Zr on Al's site at the 1/2⟨110⟩ edge dislocation in Al (Fm-3m) (Burgers vector 1/2⟨110⟩, line along ⟨112⟩, glide plane (111), one defect per 9.8 Å of line) was studied in PBEsol, where its nearest-neighbor distance of Zr in the bulk equals 2.87 angstrom and its Löwdin charge of Zr in the bulk equals 0.08 e. Within r²SCAN, zirconium interstitial in amorphous HfO2 (net charge +3, mean of per-cell minimum-energy sites) (remark: this method missed its lab check; a learned potential made the glass; charge or spin leaves the guest in some cells) is found to have a distance from Zr to its nearest neighbor of 2.04 angstrom.